Simulation summary

crystal & symmetry & system & theory & remark & result \\
\hline
chromium hexafluoride & R$\bar{3}$ & at p = 1 GPa & r2SCAN+rVV10 & without LO-TO splitting & top optical phonon 724 cm⁻¹ \\
CaRhP & I4$_1$md & - & MACE-MPA-0 (machine-learned potential) & - & shear modulus (Hill average) 31.07 GPa; Young's modulus (Hill average) 83.93 GPa; elastic constant C11 126.8 GPa; elastic constant C12 58.76 GPa; elastic constant C13 82.53 GPa; elastic constant C33 159.8 GPa \\